PET-MAD-S 1.6 (machine-learned potential) gives MgSiPAs (space group R3m) a volume per atom of 22.6 Å3/atom.